Formula  Case  Functional  Remark  Highest filled level relative to the polar Pca21 film's (aligned at the anions) [eV]  Lowest empty level relative to the polar Pca21 film's (aligned at the anions) [eV]
non-polar orthorhombic (Pbcn) Hf0.5Zr0.5O2 with Y on 6.25% of the cation sites and Ta on 6.25% of the cation sites  clamped to the polar phase's (001) plane at 0% biaxial strain, in its own lowest orientation, one quasi-random Hf14Zr14Y2Ta2O64 cell  HSE06 on r²SCAN+rVV10 geometries  not checked against measurements  -0.35  0.09
charge-compensated Mg-doped tetragonal HfO₂ (P42/nmc) with Mg on 6.25% of cation sites and vacancies on 3.12% of O sites  clamped to the polar phase's (001) plane at -2% biaxial strain, in its own lowest orientation, one quasi-random Hf30Mg2O62 cell  HSE06 on r²SCAN+rVV10 geometries  not checked against measurements; the tetragonal cell is distorted, and is tetragonal only on average  -0.11  0.34
charge-compensated Ba-doped tetragonal ZrO₂ (P42/nmc) with Ba on 6.25% of cation sites and vacancies on 3.12% of O sites  clamped to the polar phase's (111) plane at +2% biaxial strain, in its own lowest orientation, one quasi-random Zr30Ba2O62 cell  HSE06 on r²SCAN+rVV10 geometries  not checked against measurements; the polar phase is strongly distorted; the tetragonal cell is distorted, and is tetragonal only on average  -0.03  -0.02
tetragonal (P42/nmc) Hf0.5Zr0.5O2 with Gd on 12.5% of the cation sites and compensating vacancies on 3.12% of the O sites  clamped to the polar phase's (001) plane at +2% biaxial strain, in its own lowest orientation, one quasi-random Hf14Zr14Gd4O62 cell  HSE06 on r²SCAN+rVV10 geometries  not checked against measurements; the tetragonal cell is distorted, and is tetragonal only on average; 4f levels left out  -0.02  0.34
polar orthorhombic (Pca21) Hf0.5Zr0.5O2 with Ce on 12.5% of the cation sites  clamped to the polar phase's (001) plane at -2% biaxial strain, in its own lowest orientation, one quasi-random Hf14Zr14Ce4O64 cell  HSE06 on r²SCAN+rVV10 geometries  not checked against measurements  -0.05  -0.14
polar o-Hf₀.₅Zr₀.₅O₂ with 6.25% of the cations replaced by Sn  clamped to the polar phase's (111) plane at 0% biaxial strain, in its own lowest orientation, one quasi-random Hf15Zr15Sn2O64 cell  HSE06 on r²SCAN+rVV10 geometries  not checked against measurements  0.00  0.00
charge-compensated Lu-doped tetragonal HfO₂ (P42/nmc) with Lu on 6.25% of cation sites and vacancies on 1.56% of O sites  clamped to the polar phase's (001) plane at -2% biaxial strain, in its own lowest orientation, one quasi-random Hf30Lu2O63 cell  HSE06 on r²SCAN+rVV10 geometries  not checked against measurements  -0.03  0.98
polar orthorhombic (Pca21) Hf0.5Zr0.5O2 with La on 6.25% of the cation sites and Ta on 6.25% of the cation sites  clamped to the polar phase's (001) plane at +2% biaxial strain, in its own lowest orientation, one quasi-random Hf14Zr14La2Ta2O64 cell  HSE06 on r²SCAN+rVV10 geometries  not checked against measurements  0.01  0.02
antipolar orthorhombic (Pbca) HfO2 with Be on 3.12% of the cation sites and compensating vacancies on 1.56% of the O sites  clamped to the polar phase's (111) plane at 0% biaxial strain, in its own lowest orientation, one quasi-random Hf31BeO63 cell  HSE06 on r²SCAN+rVV10 geometries  not checked against measurements  -0.04  -0.13
monoclinic (P21/c) Hf0.5Zr0.5O2  clamped to the polar phase's (101) plane at -1% biaxial strain, in its own lowest orientation, one quasi-random Hf16Zr16O64 cell  HSE06 on r²SCAN+rVV10 geometries  not checked against measurements; the monoclinic phase is strongly distorted  -0.19  0.13
antipolar orthorhombic (Pbca) HfO2 with N on 3.12% of the anion sites and compensating vacancies on 1.56% of the O sites  clamped to the polar phase's (001) plane at 0% biaxial strain, in its own lowest orientation, Hf32O61N2 cell  HSE06 on r²SCAN+rVV10 geometries  not checked against measurements  0.06  -0.04
vacancy-compensated Ba-doped Hf₀.₅Zr₀.₅O₂ in the antipolar Pbca structure, 3.12% Ba on cation sites, 1.56% V_O on O sites  clamped to the polar phase's (001) plane at 0% biaxial strain, in its own lowest orientation, one quasi-random Zr16Hf15BaO63 cell  HSE06 on r²SCAN+rVV10 geometries  not checked against measurements  -0.08  0.04
charge-compensated Y-doped tetragonal Hf₀.₅Zr₀.₅O₂ (P42/nmc) with Y on 12.5% of cation sites and vacancies on 3.12% of O sites  clamped to the polar phase's (111) plane at -2% biaxial strain, in its own lowest orientation, one quasi-random Hf14Zr14Y4O62 cell  HSE06 on r²SCAN+rVV10 geometries  not checked against measurements  -0.10  0.21
ZrO₂ with the monoclinic P21/c crystal structure  clamped to the polar phase's (011) plane at 0% biaxial strain, in its own lowest orientation  HSE06 on r²SCAN+rVV10 geometries  not checked against measurements  -0.12  -0.12
vacancy-compensated La-doped ZrO₂ in the antipolar Pbca structure, 6.25% La on cation sites, 1.56% V_O on O sites  clamped to the polar phase's (001) plane at +3% biaxial strain, in its own lowest orientation, one quasi-random Zr30La2O63 cell  HSE06 on r²SCAN+rVV10 geometries  not checked against measurements  0.01  0.27
tetragonal P42/nmc HfO₂ with La and Ta substituting 6.25% and 6.25% of the cations, respectively  clamped to the polar phase's (001) plane at 0% biaxial strain, in its own lowest orientation, one quasi-random Hf28La2Ta2O64 cell  HSE06 on r²SCAN+rVV10 geometries  not checked against measurements; the tetragonal cell is distorted, and is tetragonal only on average  -0.01  0.26